Computed values

[DFT-r2SCAN] TlBiS2 (space group R-3m): magnetic moment per atom = 0.00 μB per atom